Calculated properties

crystal; symmetry; functional; ρλ along the worst axis [×10⁻¹⁶ Ω m²]
PdAu14In; Amm2, orthorhombic; DFT-r2SCAN; 15.1
Ca2AgSn3; Cm; DFT-r2SCAN; 43.2